Computed values

amorphous In-Ga oxide (In:Ga = 3:1), O atom (bonded to 3 In and 1 Ga; 2.55 Å from the defect) at interstitial H (charge -1; as H on metal; nearest metals In at 1.8 Å, In at 2.0 Å, Ga at 2.4 Å, In at 2.9 Å and In at 3.5 Å) / r2SCAN meta-GGA (remark: such values missed their lab check; a learned potential made the glass; usually not the lowest form at this charge; includes a lasting rearrangement of the glass; the sign means little, as η is near 1) / ¹⁷O QCC (C_Q): -3.95 MHz / asymmetry η_Q of the quadrupole coupling tensor: 0.93
amorphous oxide with a metal composition of In:Ga:Zn = 5:1:6, O atom (bonded to 2 In and 2 Zn; 2.67 Å from the defect) at interstitial H (charge -1; as H on metal; nearest metals Zn at 1.7 Å, In at 2.0 Å, In at 2.8 Å, In at 3.0 Å and Zn at 3.1 Å) / HSE06 on r2SCAN geometries (remark: such values missed their lab check; a learned potential made the glass; usually not the lowest form at this charge; the sign means little, as η is near 1) / ¹⁷O QCC (C_Q): 2.26 MHz
amorphous InGaZnO4 of low density (5.24 g/cm³), O atom (bonded to 1 In, 1 Ga and 1 Zn; 2.90 Å from the defect) at interstitial H (charge +1; as a hydroxyl; nearest metals Zn at 2.6 Å, In at 2.6 Å, In at 2.7 Å, Zn at 2.9 Å and Zn at 3.1 Å) / r2SCAN meta-GGA (remark: such values missed their lab check; a learned potential made the glass) / ¹⁷O QCC (C_Q): 5.27 MHz / asymmetry η_Q of the quadrupole coupling tensor: 0.22
In2O3 with an amorphous structure, O atom (bonded to 3 In; 3.92 Å from the defect) at interstitial H (charge -1; as H on metal; nearest metals In at 2.0 Å, In at 2.0 Å, In at 2.6 Å, In at 2.8 Å and In at 3.4 Å) / r2SCAN meta-GGA (remark: such values missed their lab check; a learned potential made the glass; usually not the lowest form at this charge) / ¹⁷O QCC (C_Q): 5.64 MHz / asymmetry η_Q of the quadrupole coupling tensor: 0.42
amorphous In-Ga-Zn oxide (In:Ga:Zn = 2:1:1), O atom (bonded to 2 In, 1 Ga and 1 Zn; 2.55 Å from the defect) at an O vacancy holding two H (charge +2; as one H on metal and a hydroxyl; the missing O was bonded to 2 Ga and 1 Zn; nearest metals Ga at 1.8 Å, Ga at 1.9 Å, Zn at 2.1 Å, Ga at 2.5 Å and Ga at 3.7 Å) / HSE06 on r2SCAN geometries (remark: such values missed their lab check; a learned potential made the glass) / ¹⁷O QCC (C_Q): 4.32 MHz
amorphous oxide with a metal composition of In:Ga:Zn = 1:3:6, O atom (bonded to 1 In, 1 Ga and 2 Zn; 3.62 Å from the defect) at an O vacancy holding one H (charge -1; as H on metal; the missing O was bonded to 2 Ga and 1 Zn; nearest metals Ga at 1.8 Å, Zn at 2.0 Å, Ga at 2.4 Å, Zn at 2.5 Å and Zn at 3.1 Å) / LAK on r2SCAN geometries (remark: such values missed their lab check; a learned potential made the glass; it may ionize in a larger cell; metals trap two of the electrons, and in HSE06 such forms are almost never as stable as charge +1) / ¹⁷O QCC (C_Q): -2.78 MHz
amorphous oxide with a metal composition of In:Ga:Zn = 1:3:2, O atom (bonded to 1 Ga and 2 Zn; 3.71 Å from the defect) at interstitial H (charge +1; as a hydroxyl; nearest metals Ga at 2.5 Å, In at 2.6 Å, Zn at 2.7 Å, Ga at 2.9 Å and Ga at 3.3 Å) / LAK on r2SCAN geometries (remark: such values missed their lab check; a learned potential made the glass) / ¹⁷O QCC (C_Q): 4.71 MHz
amorphous ternary oxide containing gallium and zinc in a mole ratio of 5 to 1, O atom (bonded to 1 Ga and 3 Zn; 3.81 Å from the defect) at interstitial H (charge -1; as H on metal; nearest metals Ga at 1.6 Å, Ga at 2.4 Å, Ga at 2.9 Å, Ga at 3.0 Å and Zn at 3.1 Å) / HSE06 on r2SCAN geometries (remark: such values missed their lab check; a learned potential made the glass; usually not the lowest form at this charge) / ¹⁷O QCC (C_Q): 2.96 MHz
amorphous In-Ga-Zn oxide (In:Ga:Zn = 4:1:1), O atom (bonded to 2 In, 1 Ga and 1 Zn at 1.92 to 2.53 Å), defect-free, quenched sample 4 / r2SCAN with semicore states (remark: such values missed their lab check; a learned potential made the glass) / ¹⁷O QCC (C_Q): 2.94 MHz
amorphous oxide with a metal composition of In:Ga:Zn = 1:2:1, O atom (bonded to 1 In, 2 Ga and 1 Zn; 3.87 Å from the defect) at an O vacancy holding one H (charge -1; as H on metal; the missing O was bonded to 3 Ga; nearest metals Ga at 1.4 Å, Zn at 2.0 Å, Ga at 2.3 Å, Zn at 3.0 Å and Ga at 3.2 Å) / HSE06 on r2SCAN geometries (remark: such values missed their lab check; a learned potential made the glass; metals trap two of the electrons, and in HSE06 such forms are almost never as stable as charge +1) / ¹⁷O QCC (C_Q): 2.62 MHz
amorphous oxide with a metal composition of In:Ga:Zn = 1:1:4, O atom (bonded to 2 In, 1 Ga and 1 Zn at 1.90 to 2.36 Å), non-defective cell, melt-quench realization 4 / LAK on r2SCAN geometries (remark: such values missed their lab check; a learned potential made the glass) / ¹⁷O QCC (C_Q): -2.86 MHz
amorphous In-Ga oxide (In:Ga = 2:1), O atom (bonded to 3 In and 1 Ga; 2.87 Å from the defect) at interstitial H (charge -1; as H on metal; nearest metals In at 1.8 Å, In at 2.2 Å, Ga at 2.3 Å, In at 2.6 Å and Ga at 3.5 Å) / LAK on r2SCAN geometries (remark: such values missed their lab check; a learned potential made the glass; usually not the lowest form at this charge) / ¹⁷O QCC (C_Q): 3.19 MHz
amorphous ternary oxide containing indium and gallium in a mole ratio of 1 to 5, O atom (bonded to 3 Ga at 1.84 to 2.03 Å), non-defective cell, melt-quench realization 1 / r2SCAN meta-GGA (remark: such values missed their lab check; a learned potential made the glass) / ¹⁷O QCC (C_Q): 3.49 MHz / asymmetry η_Q of the quadrupole coupling tensor: 0.49
amorphous In-Ga-Zn oxide (In:Ga:Zn = 4:2:3), O atom (bonded to 4 In at 2.19 to 2.29 Å), defect-free, quenched sample 1 / r2SCAN meta-GGA (remark: such values missed their lab check; a learned potential made the glass) / ¹⁷O QCC (C_Q): 1.87 MHz / asymmetry η_Q of the quadrupole coupling tensor: 0.68
amorphous ternary oxide containing gallium and zinc in a mole ratio of 1 to 1, O atom (bonded to 1 Ga and 3 Zn; 2.76 Å from the defect) at interstitial H (charge -1; as a hydroxyl; nearest metals Zn at 2.5 Å, Ga at 2.6 Å, Zn at 2.6 Å, Zn at 2.6 Å and Zn at 2.6 Å) / LAK on r2SCAN geometries (remark: such values missed their lab check; a learned potential made the glass; it may ionize in a larger cell; metals trap two of the electrons, and in HSE06 such forms are almost never as stable as charge +1; includes a lasting rearrangement of the glass) / ¹⁷O QCC (C_Q): -2.24 MHz
amorphous ternary oxide containing indium and zinc in a mole ratio of 1 to 2, O atom (bonded to 3 In and 1 Zn at 2.02 to 2.20 Å), non-defective cell, melt-quench realization 2 / r2SCAN meta-GGA (remark: such values missed their lab check; a learned potential made the glass) / ¹⁷O QCC (C_Q): -2.13 MHz / asymmetry η_Q of the quadrupole coupling tensor: 0.14